Calculated properties

| Compound | Symmetry | Theory | Result |
|---|---|---|---|
| KFe2S2 | No. 139 | r2SCAN+rVV10 | largest site-resolved magnetic moment 2.95 Bohr magnetons; μ_0M 0.00 T |
| Ca3Cr2O4Br2 | No. 139 | r2SCAN+rVV10 | largest site-resolved magnetic moment 2.60 Bohr magnetons; μ_0M 0.00 T; energy of the lowest non-ferromagnetic order relative to the ferromagnetic state -377 meV per magnetic atom |